DFT results

At the LAK on r2SCAN geometries level, an O atom (bonded to 2 Ga and 1 Zn; 2.41 Å from the defect) at an O vacancy (charge +2; the missing O was bonded to 2 Ga and 1 Zn; nearest metals Ga at 1.9 Å, Ga at 2.0 Å, Zn at 2.7 Å, Zn at 2.8 Å and Zn at 3.2 Å) in a-InGaZnO4 obtained at a quenching rate of 3 K ps⁻¹ (remark: such values missed their lab check; a learned potential made the glass) shows a ¹⁷O NMR quadrupolar coupling parameter C_Q of 5.70 MHz.